Simulation summary

tetragonal LaLuCu2O2Se2 (No. 99) was studied in PBEsol, where its hole mass (harmonic mean over directions) equals 0.490 m_e, its shear modulus (Hill average) equals 31.93 GPa, its Young's modulus (Hill average) equals 85.63 GPa, its elastic constant C11 equals 182.5 GPa and its elastic constant C12 equals 54.26 GPa.
Within r2SCAN, cubic Ca3SbBr3 (No. 221) is found to have a hole mass (harmonic mean over directions) of 0.372 m_e.
Rb3AuCl2 (Immm) was studied in PBEsol, where its hole mass (harmonic mean over directions) equals 1.413 m_e, its shear modulus (Hill average) equals 7.13 GPa, its Young's modulus (Hill average) equals 18.36 GPa, its Poisson's ratio (Hill average) equals 0.287 and its longitudinal speed of sound in a polycrystal equals 2.461 km/s.
rhombohedral AuAlS2 (No. 166) was studied in r2SCAN, where its hole mass (harmonic mean over directions) equals 0.624 m_e, its shear modulus (Hill average) equals 33.56 GPa, its Young's modulus (Hill average) equals 89.38 GPa, its elastic constant C11 equals 123.8 GPa and its elastic constant C12 equals 38.88 GPa.
PbZnSSe (P3m1) was studied in mBJ, where its hole mass (harmonic mean over directions) equals 0.849 m_e.
rhombohedral Ba2BN2I (No. 166) was studied in SG4 (remark: doubtful), where its hole mass (harmonic mean over directions) equals 1.927 m_e.
Within HSE06, K2CdThTe3S (Pm) is found to have a hole mass (harmonic mean over directions) of 0.631 m_e.
Within rVV10, W2Mo2SeS7 (P1) is found to have a hole mass (harmonic mean over directions) of 0.759 m_e, a shear modulus (Hill average) of 35.86 GPa, a Young's modulus (Hill average) of 88.94 GPa, a highest zone-centre vibration of the computed cell of 423.3 cm⁻¹, an energy of mixing from WMoSe4 and WMoS4 in the Cm structure of 1.545 meV/atom and a Poisson's ratio (Hill average) of 0.240.
Within PBEsol, rhombohedral BiInS2 (No. 160) is found to have a hole mass (harmonic mean over directions) of 0.224 m_e, a shear modulus (Hill average) of 14.93 GPa, a Young's modulus (Hill average) of 39.15 GPa, an elastic constant C11 of 60.30 GPa and an elastic constant C12 of 26.04 GPa.
Within r²SCAN+rVV10, Sb2ScAlO6 (R3m) is found to have a hole mass (harmonic mean over directions) of 1.801 m_e.
tetragonal AgCuHgGeTe4 (No. 82) was studied in HSE06 (remark: doubtful: the gap is so narrow that the bands may be inverted), where its hole mass (harmonic mean over directions) equals 0.093 m_e.
monoclinic Li2Zn2AsP (No. 8) was studied in vdW-DF2 (remark: doubtful: the gap is so narrow that the bands may be inverted), where its hole mass (harmonic mean over directions) equals 0.126 m_e.
monoclinic Al2TeS4 (No. 12) was studied in r²SCAN+D3(BJ), where its hole mass (harmonic mean over directions) equals 0.932 m_e.
Within HSE06, monoclinic Ge4S2SeTe (No. 12) (remark: doubtful) is found to have a hole mass (harmonic mean over directions) of 0.044 m_e.
Within LDA, cubic TiSiO4 (No. 216) (remark: doubtful) is found to have a hole mass (harmonic mean over directions) of 1.600 m_e.
Within PBEsol, monoclinic Rb4HCl2Br (No. 10) (remark: doubtful) is found to have a hole mass (harmonic mean over directions) of 4.331 m_e.
Within r2SCAN, Cs2ZrBr5Cl (Cm) (remark: doubtful) is found to have a hole mass (harmonic mean over directions) of 2.145 m_e.
orthorhombic InGa2BP3Sb (No. 38) was studied in PBEsol, where its hole mass (harmonic mean over directions) equals 0.174 m_e, its shear modulus (Hill average) equals 48.27 GPa, its Young's modulus (Hill average) equals 120.5 GPa, its highest zone-centre vibration of the computed cell equals 611.9 cm⁻¹, its energy of mixing from In3BP3Sb and Ga3BP3Sb in the Amm2 structure equals 0.953 meV/atom and its Poisson's ratio (Hill average) equals 0.248.
monoclinic Na2ZnPbSeS3 (No. 8) was studied in MS-B86bl (remark: doubtful), where its hole mass (harmonic mean over directions) equals 1.478 m_e.
monoclinic CaAs2O6 (No. 12) was studied in PBEsol, where its hole mass (harmonic mean over directions) equals 2.205 m_e, its shear modulus (Hill average) equals 22.20 GPa, its Young's modulus (Hill average) equals 52.07 GPa and its Poisson's ratio (Hill average) equals 0.173.
GeSb2Se4 (R-3m) was studied in TASK, where its hole mass (harmonic mean over directions) equals 0.191 m_e.
monoclinic Ag2GaBTe2Se2 (No. 5) was studied in PBEsol+D3 (remark: doubtful), where its hole mass (harmonic mean over directions) equals 0.610 m_e.
Within rVV10, monoclinic In2Si2Te3S3 (No. 8) (remark: doubtful) is found to have a hole mass (harmonic mean over directions) of 0.544 m_e.
orthorhombic K2TiO3 (No. 44) was studied in r2SCAN, where its hole mass (harmonic mean over directions) equals 2.772 m_e.